Simulation summary

According to HSE06 (partly with r2SCAN force constants) + T-matrix and Boltzmann transport, a Be-on-C substitution in 4H-carborundum (4H polytype, quasi-cubic (k) C site, charge -2, no free-carrier scattering, 1e20 defects/cm³, averaged over directions) (remark: the same calculation in r2SCAN missed its lab check on dopants that give free carriers; the defect's scattering is probably a little low; the change in the bonds probably reaches beyond the atoms calculated) has a lattice thermal conductivity at 300 K (free paths limited by boundaries to 20 nm) of 26.0 W/(m K), a lattice thermal conductivity at 300 K (free paths limited by boundaries to 100 nm) of 60.7 W/(m K) and a lattice thermal conductivity at 300 K (free paths limited by boundaries to 1000 nm) of 136 W/(m K).
At the PBEsol (partly with r2SCAN force constants) + T-matrix and Boltzmann transport level, Zn on B's site in BN [F-43m] (charge -1, no free-carrier scattering) (remark: the same calculation in r2SCAN missed its lab check on dopants that give free carriers; the defect's scattering is probably a little low) shows a lattice thermal conductivity at 300 K (1e17 defects/cm³) of 864 W/(m K), a lattice thermal conductivity at 300 K (1e18 defects/cm³) of 832 W/(m K), a lattice thermal conductivity at 300 K (1e19 defects/cm³) of 689 W/(m K), a lattice thermal conductivity at 300 K (1e20 defects/cm³) of 358 W/(m K) and a lattice thermal conductivity at 300 K (1e21 defects/cm³) of 109 W/(m K).
At the r2SCAN + T-matrix and Boltzmann transport level, F on O's site in alpha-Al2O3 [R-3c] (charge +1, no free-carrier scattering, averaged over directions) (remark: this method missed its lab check on dopants that give free carriers; the defect's scattering is probably a little low) shows a lattice thermal conductivity at 300 K (1e17 defects/cm³) of 39.5 W/(m K), a lattice thermal conductivity at 300 K (1e18 defects/cm³) of 39.5 W/(m K), a lattice thermal conductivity at 300 K (1e19 defects/cm³) of 39.2 W/(m K), a lattice thermal conductivity at 300 K (1e20 defects/cm³) of 36.9 W/(m K) and a lattice thermal conductivity at 300 K (1e21 defects/cm³) of 27.0 W/(m K).
At the r2SCAN + T-matrix and Boltzmann transport level, the F interstitial in wurtzite zinc monoxide [P6_3mc] (charge -1, no free-carrier scattering, 1e20 defects/cm³, averaged over directions) (remark: this method missed its lab check on dopants that give free carriers; the defect's scattering is probably a little low) shows a lattice thermal conductivity at 300 K (with only the defect's force-constant change, as if it had no mass) of 37.5 W/(m K).
According to PBEsol (partly with r2SCAN force constants) + T-matrix and Boltzmann transport, the Cu interstitial in cubic boron monoarsenide [F-43m] (charge +1, no free-carrier scattering, 1e20 defects/cm³) (remark: the same calculation in r2SCAN missed its lab check on dopants that give free carriers) has a lattice thermal conductivity at 300 K (free paths limited by boundaries to 20 nm) of 18.3 W/(m K), a lattice thermal conductivity at 300 K (free paths limited by boundaries to 100 nm) of 47.0 W/(m K) and a lattice thermal conductivity at 300 K (free paths limited by boundaries to 1000 nm) of 87.6 W/(m K).
At the HSE06 (partly with r2SCAN force constants) + T-matrix and Boltzmann transport level, Si on As's site in zinc-blende InAs [F-43m] (charge -1, no free-carrier scattering) (remark: the same calculation in r2SCAN missed its lab check on dopants that give free carriers; the defect's scattering is probably a little low) shows a lattice thermal conductivity at 300 K (1e17 defects/cm³) of 27.3 W/(m K), a lattice thermal conductivity at 300 K (1e18 defects/cm³) of 27.2 W/(m K), a lattice thermal conductivity at 300 K (1e19 defects/cm³) of 26.8 W/(m K), a lattice thermal conductivity at 300 K (1e20 defects/cm³) of 23.6 W/(m K) and a lattice thermal conductivity at 300 K (1e21 defects/cm³) of 14.7 W/(m K).
At the PBEsol (partly with r2SCAN force constants) + T-matrix and Boltzmann transport level, a Si-on-Zn substitution in rhombohedral ZnInGaO4 (IGZO) [R3m] (ordered model, charge +2, no free-carrier scattering, 1e20 defects/cm³) (remark: the same calculation in r2SCAN missed its lab check on dopants that give free carriers; the defect's scattering is probably a little low; the real, disordered material conducts heat much less well) shows a lattice thermal conductivity at 300 K (perpendicular to c) of 19.1 W/(m K) and a lattice thermal conductivity at 300 K (along c) of 13.9 W/(m K).
At the r2SCAN + T-matrix and Boltzmann transport level, an O-on-P substitution in zinc-blende indium monophosphide [F-43m] (charge +1, no free-carrier scattering) (remark: this method missed its lab check on dopants that give free carriers; the defect's scattering is probably a little low; the change in the bonds probably reaches beyond the atoms calculated) shows a lattice thermal conductivity at 300 K (1e17 defects/cm³) of 64.2 W/(m K), a lattice thermal conductivity at 300 K (1e18 defects/cm³) of 63.7 W/(m K), a lattice thermal conductivity at 300 K (1e19 defects/cm³) of 59.7 W/(m K), a lattice thermal conductivity at 300 K (1e20 defects/cm³) of 41.4 W/(m K) and a lattice thermal conductivity at 300 K (1e21 defects/cm³) of 19.5 W/(m K).